## ordered Cd<sub>0.5</sub>Hg<sub>0.5</sub>Te (R3m, no. 160)
r²SCANh results
calculated electronic band gap: 0.57 eV

## MgRbH<sub>2</sub>F (P4/mmm, no. 123)
r²SCAN-L results
calculated electronic band gap: 3.25 eV

## Zn<sub>2</sub>ZrMg (Fm-3m, no. 225)
HSE06 results
calculated electronic band gap: 0.00 eV

## PdRhBa<sub>2</sub> (R3m, no. 160)
SCAN+rVV10 results
calculated electronic band gap: 0.00 eV